DFT results

## amorphous phase of In-Ga-Zn-O with 1:1:2 cation stoichiometry, Zn atom (bonded to 4 O; to 5 O without the defect; 3.80 Å from the defect) at an O vacancy holding one H (charge +1; as H on metal; the missing O was bonded to 1 In, 1 Ga and 2 Zn; nearest metals Zn at 1.9 Å, Ga at 1.9 Å, In at 2.2 Å, Zn at 2.4 Å and In at 3.4 Å)
HSE06 on r2SCAN geometries results
remark: such values missed their lab check; a learned potential made the glass
quadrupole coupling C_Q of ⁶⁷Zn: -16.8 MHz

## amorphous phase of In-Ga-Zn-O with 5:1:3 cation stoichiometry, Zn atom (neighbours O at 1.97, 2.04, 2.06 and 2.25 Å; H at 1.66 Å; nearest metal Zn at 2.98 Å; 1.66 Å from the defect) at interstitial H (charge -1; as H on metal; nearest metals Zn at 1.7 Å, Ga at 1.7 Å, Zn at 2.8 Å, Zn at 2.9 Å and Ga at 3.1 Å)
HSE06 on r2SCAN geometries results
remark: such values missed their lab check; a learned potential made the glass; usually not the lowest form at this charge; includes a lasting rearrangement of the glass
quadrupole coupling C_Q of ⁶⁷Zn: -14.1 MHz
field-gradient asymmetry η: 0.71

## amorphous In-Ga-Zn oxide (In:Ga:Zn = 2:2:1), Zn atom (bonded to 5 O; 2.76 Å from the defect) at interstitial H (charge +1; as a hydroxyl; nearest metals Ga at 2.4 Å, In at 2.5 Å, Zn at 2.8 Å, Ga at 2.9 Å and In at 3.4 Å)
LAK on r2SCAN geometries results
remark: such values missed their lab check; a learned potential made the glass
quadrupole coupling C_Q of ⁶⁷Zn: -21.6 MHz

## gallium zinc oxide (amorphous, 2 Ga per 1 Zn), Zn atom (bonded to 4 O at 1.88 to 2.02 Å), pristine, quenched model 1
r2SCAN results
remark: such values missed their lab check; a learned potential made the glass
quadrupole coupling C_Q of ⁶⁷Zn: -21.8 MHz
field-gradient asymmetry η: 0.35

## low-density a-InGaZnO<sub>4</sub> model with ρ = 5.53 g·cm⁻³, Zn atom (bonded to 5 O at 1.92 to 2.23 Å), pristine, quenched model 2
LAK on r2SCAN geometries results
remark: such values missed their lab check; a learned potential made the glass
quadrupole coupling C_Q of ⁶⁷Zn: -28.5 MHz

## amorphous phase of In-Ga-Zn-O with 5:1:6 cation stoichiometry, Zn atom (bonded to 4 O at 1.92 to 2.08 Å) (the higher in coupling of 2 such), pristine, quenched model 3
LAK on r2SCAN geometries results
remark: such values missed their lab check; a learned potential made the glass
quadrupole coupling C_Q of ⁶⁷Zn: 22.8 MHz

## gallium zinc oxide (amorphous, 1 Ga per 5 Zn), Zn atom (bonded to 4 O; 2.52 Å from the defect) at interstitial H (charge +1; as a hydroxyl; nearest metals Zn at 2.4 Å, Zn at 2.5 Å, Zn at 2.5 Å, Zn at 2.6 Å and Zn at 2.6 Å)
LAK on r2SCAN geometries results
remark: such values missed their lab check; a learned potential made the glass; the sign means little, as η is near 1
quadrupole coupling C_Q of ⁶⁷Zn: -25.4 MHz

## amorphous In-Ga-Zn oxide (In:Ga:Zn = 2:1:1), Zn atom (bonded to 4 O at 1.89 to 2.16 Å), defect-free, quenched sample 2
HSE06 on r2SCAN geometries results
remark: such values missed their lab check; a learned potential made the glass
quadrupole coupling C_Q of ⁶⁷Zn: 32.0 MHz